PBE0-D3(BJ) gives the gas-phase reaction CH3CH(CH3)NCHCHO → CH3CHNCHCHO + CH3 a ΔHr(T = 298 K) of 273.0 kJ/mol and a ΔrS(298 K, 1 bar) of 172 J/(mol K).

r2SCAN-D4//ωB97X-D3(BJ) gives the gas-phase oxidative addition Rh(Me-amd)(CO) + HCl → RhH(Me-amd)Cl(CO) (Me-amd: N,N'-dimethylacetamidinate) (remark: the same calculation in ωB97M-V missed its lab check on transition metals' reaction enthalpies) a ΔHr(T = 298 K) of -160.7 kJ/mol.

r2SCAN-D4//PBE0-D3(BJ) gives the gas-phase reaction Pb(OiPr)2 → PbH(OiPr) + Me2CO (remark: not checked against measurements) a 298 K reaction enthalpy of 115.9 kJ/mol.

r2SCAN-D4//PBE0-D3(BJ) gives the gas-phase reaction BiH2(OH) → BiH + H2O (remark: not checked against measurements; spin-orbit coupling is treated only roughly) a 298 K reaction enthalpy of -3.6 kJ/mol.